First-principles data

CuAsSe2 (Pnma), 2D slab, number of layers: 1 by TASK -> electron affinity 4.19 eV